Simulation summary

Auᵢ in GaN (charge 0, spin 1/2, about C1 symmetry, nucleus: Ga with 4 N at 1.93 to 1.96 Å, 3.46 Å from the atom with the most spin) was studied in r²SCAN on HSE06 geometries, where its quadrupole coupling eQVzz/h of ⁶⁹Ga equals 8.47 MHz and its net spin on the atom (in its Voronoi cell) equals 0.011 electrons.
Within PBEsol on HSE06 geometries, Mo on Ga's site in beta-Ga2O3 in C2/m (charge +1, spin 1, on the Ga site with 6 O at a mean 2.00 Å, about C1 symmetry, nucleus: Ga with 4 O at 1.83 to 1.85 Å, 3.38 Å from the atom with the most spin) is found to have a quadrupole coupling eQVzz/h of ⁶⁹Ga of 15.0 MHz and a net spin on the atom (in its Voronoi cell) of 0.008 electrons.